CoNi2Pd3 (#155)
functional: GGA-PBEsol
formation energy: 0.10 eV per atom

BaLaNO (#160)
functional: MACE-MPA-0 (machine-learned potential)
formation energy: -1.96 eV per atom

Ca3LuNP2 (Immm)
functional: MACE-MPA-0 (machine-learned potential)
formation energy: -1.24 eV per atom

Al2MgO6Sn (#146)
functional: GGA-PBEsol
formation energy: -2.64 eV per atom

LaFe2Ge (P63/mmc)
functional: GGA-PBEsol
formation energy: -0.27 eV per atom

ZrRh2Ga (Fm-3m)
functional: MACE-MPA-0 (machine-learned potential)
formation energy: -0.85 eV per atom

SnB2O3F2 (P31m)
functional: GGA-PBEsol
formation energy: -2.44 eV per atom

Pd6SbSc (#123)
functional: GGA-PBEsol
formation energy: -0.65 eV per atom

LiZr2Mo (P4/mmm)
functional: r²SCAN
formation energy: 0.10 eV per atom

Co3Ir3W2 (#187)
functional: r²SCAN
remark: doubtful: it includes the strain energy of another functional's geometry
formation energy: -0.15 eV per atom

C15 Pt2Pu
functional: LDA
formation energy: -0.87 eV per atom
experiment: formation enthalpy -190 kJ/mol (298 K, Knudsen effusion mass spectrometry)

Co2Ag3Cu3 (Amm2)
functional: LDA
remark: doubtful: it includes the strain energy of another functional's geometry
formation energy: 0.27 eV per atom

Sn2GeZnSe4 (Pm)
functional: LDA
remark: doubtful: it includes the strain energy of another functional's geometry
formation energy: -0.35 eV per atom

GeRh4Sc2Zn (#166)
functional: HSE06
formation energy: -1.12 eV per atom

BrCl3O2Ru2 (#5)
functional: rev-vdW-DF2
formation energy: -0.89 eV per atom

As4BeCdSi2 (#82)
functional: HSE06
formation energy: -0.22 eV per atom